DFT results

[DFT-r2SCAN] L12 CrNi3 (Pm-3m): bulk modulus = 196 GPa
[MACE-MPA-0 (machine-learned potential)] orthorhombic BaSrCa2Sb2O (Imm2): bulk modulus = 37 GPa
[MACE-MPA-0 (machine-learned potential)] hexagonal Nb2Co3Sn (P63/mmc): bulk modulus = 201 GPa
[DFT-PBEsol] orthorhombic Ba3HfTi2O9 (Amm2): bulk modulus = 140 GPa
[HISS] B1 ZnSe: bulk modulus = 84 GPa [observed: ZnSe (zincblende, F-43m): bulk modulus 62.4 GPa]
[DFT-PBEsol] rhombohedral HgGa4P4Se (R3m): bulk modulus = 77 GPa
[PET-OMat-S (machine-learned potential)] La4AlIn3Se8 (Cm): bulk modulus = 53 GPa
[PET-OMat-S (machine-learned potential)] K2CdGeSe2S2 (C2): bulk modulus = 21 GPa
[PET-OMat-S (machine-learned potential)] SrMg5In2 (Immm) (remark: doubtful: it relaxed to a cell whose proportions differ from the given one's by over 8%): bulk modulus = 31 GPa
[DFT-PBEsol] tetragonal Li2YLuS4 (I-4m2): bulk modulus = 61 GPa
[PET-OMAD-S (machine-learned potential)] Au4Cu2LiZn2 (C2/m): bulk modulus = 127 GPa
[DFT-PBEsol] tetragonal Ta2Pd3 (I4/mmm): bulk modulus = 217 GPa